Simulation summary

DFT-HSE06 gives the aluminum–nitrogen complex (Al_Hf–N_O) in ferroelectric orthorhombic hafnium(IV) oxide (charge +1, spin 1/2, on the O site with 3 Hf at a mean 2.10 Å, about C1 symmetry, nucleus: Hf with 6 O at 2.03 to 2.20 Å and 1 N at 2.34 Å, 2.34 Å from the atom with the most spin) (remark: the electron may be partly the host's own; the isotropic part lacks core polarization) a smallest-magnitude principal value of the ¹⁷⁷Hf hyperfine tensor of -14.3 MHz, a ¹⁷⁷Hf principal hyperfine coupling constant (middle by magnitude) of -14.4 MHz and a principal component of A(¹⁷⁷Hf) with the largest absolute value of -16.2 MHz.

DFT (LDA) gives wz-GaN:Sr,Zr with 4.17% Sr and 4.17% Zr as percentages of all cation sites (stress-free, one quasi-random Ga44Sr2Zr2N48 cell, uniform polarization reversal through the layered hexagonal structure) (remark: the same calculation in r2SCAN+rVV10 missed its lab check; real films switch at far lower fields) an Ec (intrinsic, max. path slope, forward) of 36.7 MV/cm and an intrinsic Ec from the steepest slope of the path (backward) of 35.5 MV/cm.